First-principles data

Compound	Space group	System	Theory	Remark	Result
Mo(110) whose terrace holds 3.6 F atoms per nm²	-	etch step *MoO2 + *F → MoO2F(g) (the Mo is an adatom, and takes F from the terrace), 1.12 nm² supercell	r2SCAN+rVV10	-	molybdenum-fluorine distance in the transition-state geometry, for the bond that forms 2.56 Å; length of the shortest of 3 scissile Mo-F bonds in the transition-state geometry 2.14 Å; length of the longest of 3 scissile Mo-F bonds in the transition-state geometry 3.97 Å; ω_imag at the TS, lower bound on its absolute value 91 cm^-1
In-Ga-Zn oxide (amorphous, 1:1:2 metal atomic ratio)	-	In atom (with a share of the trapped electrons; neighbours O at 2.16, 2.23, 2.34 and 2.62 Å; nearest metal Zn at 2.73 Å; 3.13 Å from the defect) at interstitial H (charge -1; as a hydroxyl; nearest metals Zn at 2.4 Å, Ga at 2.6 Å, Ga at 2.7 Å, Zn at 3.0 Å and Ga at 3.0 Å)	HSE06 ΔSCF on r2SCAN geometries	not checked against measurements; a learned potential made the glass; metals trap two of the electrons, and in HSE06 such forms are almost never as stable as charge +1; without the cell's charged background, about 0.2 eV higher per unit of positive charge	ΔEB(In 3d) with respect to the pristine-film In average -0.24 eV
the gas-phase reaction As(OtBu)3 → As(OH)(OtBu)2 + Me2C=CH2	-	-	ωB97M(2)//PBE0-D3(BJ)	not checked against measurements	enthalpy of reaction at 298 K 60.0 kJ mol⁻¹
InN (indium(III) nitride)	P6_3mc	I3 stacking fault, also called T2, on the (0001) plane, spacing between periodic images d = 52 Å	r2SCAN meta-GGA	not checked against measurements	theoretical band-gap shrinkage 0.055 eV; valence-band offset relative to the perfect crystal (positive when the edge is higher) 0.035 eV; E_CBM − E_CBM(perfect crystal) -0.020 eV
clean ruthenium (0001) surface	-	reaction HfCl4 → HfCl3* + Cl* at a full inhibitor layer of pivalic acid (bound by tBuCOOH → C5H9O2* + ½ H2; 3.8 per nm²), less one molecule per cell,, 1.57 nm² slab cell, gas phase at 10 Pa	transition-state theory on optB88-vdW//r2SCAN+rVV10	not checked against measurements; from a constrained structure, not a true saddle; the inhibitors move aside, over an unknown barrier; the rate leaves out the wait in a deeper state, so may be far too fast; the top may be a constrained point on the way into the layer; with estimated vibrations	log10 of the forward rate constant from the adsorbed state (s⁻¹) at 250 °C 5.5
single Cu adatom at an A-type step on Cu(111) with Si in every other edge site	-	-	transition-state theory on PBEsol with r2SCAN+rVV10's prefactor	the same calculation in r2SCAN+rVV10 missed its lab check on barriers; the added element's arrangement is assumed	rate constant k(25 °C) per path for descent of the step by hopping 2.4e+07 s⁻¹; rate constant k(100 °C) per path for descent of the step by hopping 2.4e+08 s⁻¹; rate constant k(250 °C) per path for descent of the step by hopping 3.2e+09 s⁻¹; rate constant k(400 °C) per path for descent of the step by hopping 1.4e+10 s⁻¹
rutile stannic oxide	P4_2/mnm	Ni incorporated on the Sn sublattice	r2SCAN meta-GGA	-	number of unpaired electrons in the 0 charge state 0.0; number of unpaired electrons in the -2 charge state 2; m_loc(Ni), q = -2, PAW-sphere projection 1.68 Bohr magnetons
polar orthorhombic (Pca21) Hf0.5Zr0.5O2 with S on 6.25% of the anion sites	-	stress-free, one Hf16Zr16O60S4 SQS, monodomain, 1 = long axis, 3 = polarization direction with fluorite as the nonpolar reference	HSE06 hybrid DFT	not checked against measurements	elastic constant C11 364 GPa; elastic constant C22 363 GPa; elastic constant C33 326 GPa; elastic constant C23 124 GPa; elastic constant C13 102 GPa; elastic constant C12 146 GPa
monoclinic HfO2	P21/c	interstitial Ni, charge -1, spin 1/2, about C1 symmetry, nucleus: Ni with 3 O at 1.94 to 2.14 Å and 5 Hf at 2.56 to 2.71 Å, part of the defect and with the most spin	r2SCAN on HSE06 geometries	this charge is never the stable one	site spin magnetisation (Voronoi-cell integration) 0.517 electrons
the gas-phase dissociative ionization e⁻ + MnCl(CO)4 → MnCl(CO)3⁺ + CO + 2 e⁻	-	-	r2SCAN-D4//ωB97X-D3(BJ)	not checked against measurements	thermodynamic energy threshold E_thr at 0 K 9.47 eV
AlMe2Cl adsorbed on GaN(0001), with three Cl for every four top Ga atoms	-	coverage 0.95 per nm², reacted: split into AlCH3Cl2 (with Cl from the surface, unbound) and CH3 (on Ga), 1 Al-C bond opened	HSE06-D3//r2SCAN+rVV10	not checked against measurements; the slab has an unscreened polarization field; counts from the monomer, though the vapour can be largely dimers; other products may be lower	reactive adsorption energy from the gas (negative if exothermic) -0.98 eV
hafnon (hafnium orthosilicate)	-	migration of the Na interstitial, path: the lowest for long-range travel along one line, charge +1	r2SCAN meta-GGA	not checked against measurements	lowest principal component of the activation elastic dipole tensor, transition state minus the orientation average of the ground state (positive if the crystal expands) -1.6 eV; second-largest eigenvalue of the migration dipole tensor P_sad − ⟨Pgs⟩, ground state averaged over its orientations, positive sign for dilation 1.2 eV; ΔP_max, largest principal elastic dipole of the transition state after subtracting the orientation-averaged ground-state dipole (positive for dilatation of the crystal) 2.1 eV